formula	case	method	remark	mean Bader charge after the modification (surface N bonded to 1 H of the added atoms) [e]	mean length of the intact back bonds to Ga before the modification (surface N bonded to 1 H of the added atoms) [Å]	mean length of the intact back bonds to Ga after the modification (surface N bonded to 1 H of the added atoms) [Å]
GaN(0001), with OH on three in four of the top Ga atoms and H2O on the rest, after adsorbing 3.8 HF per nm²	1.05 nm² cell	r2SCAN+rVV10	a rebuilt layer, which a real surface needn't reach; the polar slab has an unscreened field; the starting surface has a lower form	-1.49	1.937	1.944